When CuFe2Zr3 (Cmmm) (biaxially strained by +2% in the (001) plane) is calculated with AM05, the density of states within about 0.2 eV of the Fermi level is 0.705 states/eV per atom.